{"compound": "a-SiO2 (1 OH per 6 Si, Si36O75H6 supercell)", "system": "reaction Si-OH + CH3OH → Si-OCH3 + H2O of one molecule with one Si-OH bond, at one 1.61 Å bond picked as typical, with the attacked Si bonded to 4 O, and the leaving O to 1 H and 1 Si at an angle of 122° to the bond, in the product", "method": "r²SCAN+rVV10", "remark": "the glass is a bond-switching model", "distance between the attacked Si and the O of the molecule [Å]": 1.60}